Simulation summary

ordered MgTe₀.₇₅Se₀.₂₅ in No. 38 by PBEsol → formation energy from the elements -0.9 eV atom⁻¹
SnSiO4 in Pmmm by RPA@r²SCAN → formation energy from the elements -2.2 eV atom⁻¹
CHf₂N₃Ti₂ in No. 99 by HSE06 → formation energy from the elements -1.6 eV atom⁻¹
ordered ZrIn₀.₅Al₀.₅ in No. 119 by HSE06 (remark: doubtful: it includes the strain energy of another functional's geometry) → formation energy from the elements -0.4 eV atom⁻¹
WRu2Ge in P4/mmm by vdW-DF3-opt1 → formation energy from the elements -0.1 eV atom⁻¹
Rb2SrCd2S4 in C2/m by LDA (remark: doubtful: it includes the strain energy of another functional's geometry) → formation energy from the elements -1.2 eV atom⁻¹
ordered Pt₄Sn₀.₅Ge₀.₅ in No. 12 by rVV10 (remark: doubtful: it includes the strain energy of another functional's geometry) → formation energy from the elements -0.1 eV atom⁻¹
N₃Sc₂Y in No. 164 by LDA → formation energy from the elements -2.2 eV atom⁻¹
Cd2Hg4Se3S3 in P1 by PBEsol+D3(BJ) (remark: doubtful: it includes the strain energy of another functional's geometry) → formation energy from the elements -0.3 eV atom⁻¹
Al₁₀NbW in No. 149 by SG4 → formation energy from the elements -0.2 eV atom⁻¹
AgLaTe₂ in No. 166 by r²SCAN → formation energy from the elements -1.1 eV atom⁻¹
AgAu₂Zn in No. 99 by AM05 → formation energy from the elements -0.1 eV atom⁻¹
AlAuCa in No. 189 by LDA → formation energy from the elements -0.7 eV atom⁻¹
Au₃CsP₂Rb₂ in No. 166 by HSE06 (remark: doubtful: it includes the strain energy of another functional's geometry) → formation energy from the elements -0.5 eV atom⁻¹
wolframite-type O₄ScTa in No. 13 by r²SCAN → formation energy from the elements -3.5 eV atom⁻¹
MgHg3SeTe3 in R3m by revTPSS (remark: doubtful: it includes the strain energy of another functional's geometry) → formation energy from the elements -0.3 eV atom⁻¹
ordered TaVGe₀.₅Si₀.₅ in No. 99 by r²SCAN → formation energy from the elements -0.5 eV atom⁻¹
Al₆As₅Bi₂Ga in No. 160 by PET-MAD-S 1.6 (machine-learned potential) → formation energy from the elements -0.4 eV atom⁻¹
MgPdSi₂Sr in No. 119 by r²SCAN → formation energy from the elements -0.6 eV atom⁻¹
ordered Ba₂AgAs₀.₅P₀.₅ in No. 10 by r²SCAN → formation energy from the elements -0.8 eV atom⁻¹
CuSScSe in No. 12 by r²SCAN → formation energy from the elements -1.4 eV atom⁻¹
BrCl₅GeTl₂ in No. 107 by PET-OMAD-S (machine-learned potential) → formation energy from the elements -0.9 eV atom⁻¹
AgCaInSi₂ in No. 119 by rev-vdW-DF2 → formation energy from the elements -0.2 eV atom⁻¹
TaW in No. 67 by PET-OMat-S (machine-learned potential) → formation energy from the elements 0.0 eV atom⁻¹